Simulation summary

[r²SCAN+U] CoGeTeO6 [P-31c]: incompressibility = 154 GPa
[DFT (r2SCAN)] Sn2Ni3 [R-3m]: incompressibility = 132 GPa